| Compound | Space group | Case | Method | Remark | Result |
|---|---|---|---|---|---|
| wz-Ga0.75Sc0.25N with a cation-site Al concentration of 33.3% | - | stress-free, Ga20Al16Sc12N48 SQS supercell, one configuration | GGA-PBEsol | - | a-axis lattice constant 3.249 Å; lattice constant c 5.111 Å |
| wurtzite aluminium nitride | - | carbon replacing aluminum, charge state -1, Cs symmetry | RPBE at r2SCAN's lattice | - | mean separation of the defect's carbon atom from 3 neighbouring nitrogen atoms 1.580 Å |
| hydrogen interstitial (H_i) in amorphous Sn-Zn oxide with Sn:Zn = 1:2 | - | charge +1 (hydroxyl), O–Zn bond lengths 1.94 and 2.04 Å, O–Sn 2.39 Å, H to next O 1.64 Å | r²SCAN | a learned potential made the glass; this method's wavenumbers just missed their lab check | O-H stretching mode frequency (harmonic) 3059 cm^-1; r(O–H) 0.995 Å; Bader charge of H 0.61 e |
| amorphous TiO2 surface bearing 4.1 OH groups per nm² | - | reaction O-H* + Ru(EtCp)2 → O-Ru(EtCp)* + EtCpH (Ru(EtCp)2 = bis(ethylcyclopentadienyl)ruthenium) at a full inhibitor layer of acetic acid (bound by AcOH + OH* → C2H3O2* + H2O; 4.1 per nm²), less one molecule per cell,, 1.46 nm² surface unit cell | HSE06-D3(BJ)//r2SCAN+rVV10 | not checked against measurements; one patch of a glass that a learned potential made; the separated products may be too high | reaction energy from the separated reactants to the separated products 1.75 eV |
| amorphous SiO2 (densified) | - | one Ne atom, at one cell's lowest site, centred 3.02 Å from the nearest atom of the undisturbed glass, closest contacts Ne to O 3.03 Å and Ne to O 3.05 Å | r2SCAN on r2SCAN+rVV10 geometries | not checked against measurements; the glass is a bond-switching model | E_sol (vs. free gas, < 0 if bound) -0.08 eV |
| yttrium–antimony neutral-atom pair in isolation | - | different orbitals for different spins, lowest state found | scalar-relativistic CCSD(T) | unlike r2SCAN's | Nα − Nβ at R = 0.45 Å 2; Nα − Nβ at R = 1.5 Å 0.00 |
| amorphous Al2O3 surface bearing 7.2 OH groups per nm² | - | reaction O-H* + MoCp2H2 → O-MoH2(C5H5)* + CpH (MoCp2H2 = bis(cyclopentadienyl)dihydridomolybdenum) at a full inhibitor layer of aniline (bound by aniline + OH* → C6H6N* + H2O; 4.5 per nm²), less one molecule per cell,, A = 1.11 nm², P = 10 Pa | transition-state theory on HSE06-D3(BJ)//r2SCAN+rVV10 | not checked against measurements; from a constrained structure, not a true saddle; one patch of a glass that a learned potential made; the slab has a lower form; with estimated vibrations | log10 of the rate constant from the adsorbed state in s⁻¹ at 250 °C -48.1 |
| amorphous AlF3 | - | reaction Al* + 3 F* + 2 HCOOH(g) → Al vacancy + AlF(HCOO)2(g) + 2 HF(g) at a top Al atom (originally bonded to 5 F), 1.39 nm² cell | HSE06-D3(BJ)//r2SCAN+rVV10 | r2SCAN+rVV10 missed its lab check on which materials etch; one site of one small amorphous model | ΔE_rxn per atom removed (overall reaction) 3.71 eV |
| Ru (0001), bare | - | reaction Ru(EtCp)2 → C14H17Ru* + H* (by C-H scission; Ru(EtCp)2 = bis(ethylcyclopentadienyl)ruthenium) at a full inhibitor layer of 1,3-dimethylimidazol-2-ylidene (bound by IMe → C5H7N2* + ½ H2; 3.8 per nm²), less one molecule per cell,, A = 1.57 nm², P = 10 Pa | transition-state theory on r2SCAN+rVV10 | not checked against measurements; with estimated vibrations | Arrhenius activation energy Ea with the adsorbed state as initial state, T = 250 °C 0.69 eV; lg(A/s⁻¹) for the forward reaction of the adsorbed reactant, T = 250 °C 12.8; log10 of the rate constant from the adsorbed state in s⁻¹ at 250 °C 6.2; log10(k_−1/s⁻¹) for the reverse step at 250 °C 7.2; log10 of the reaction probability at 250 °C -3.3 |
| cubic strontium titanium oxide | Pm-3m, no. 221 | lanthanum replacing titanium | HSE | - | closest lanthanum–oxygen distance, charge state +1 2.22 Å; lanthanum displacement from the lattice site in the +1 charge state 0.42 Å; closest lanthanum–oxygen distance, charge state -1 2.22 Å; lanthanum displacement from the lattice site in the -1 charge state 0.02 Å |
| non-crystalline Ta2O5 | - | one H2 molecule, in the ring of 8 Ta and 8 O forming one cell's limiting constriction, whose centre lies 1.5 Å from the nearest atom of the undistorted network, shortest contact 1.86 Å for H···O | r2SCAN+rVV10 | not checked against measurements; a learned potential made the glass; bonds of the glass change; a lower path may be missing; the top is approximate, as no saddle converged | permeation barrier (highest point on the lowest-barrier path through the glass, relative to the free gas) 1.06 eV; activation energy for diffusion, from the most stable site to the top of the easiest path through the glass 1.16 eV; zero-point energy correction to the permeation barrier 0.18 eV |
| monoclinic ZrO2 (P21/c) alloyed with La and Ta at 6.25% and 6.25% of the metal sites, respectively | - | lattice-matched to the polar phase's (001) plane under +2% biaxial strain, own minimum-energy orientation, cation disorder from a single Zr28La2Ta2O64 SQS | r2SCAN+rVV10 | - | average Z*_Born(La) 4.34 e; average Z*_Born(Zr) 5.32 e; average Z*_Born(Ta) 6.34 e; average Z*_Born(O) -2.66 e |